Calculated properties

crystal  space group  theory  volume per atom [Å^3/atom]
Ca3Te2Se  P63/mmc  r²SCAN+rVV10  30.0
Na<sub>12</sub>Nb<sub>4</sub>O<sub>15</sub>(O<sub>2</sub>)  Cm  DFT-HSE06  12.4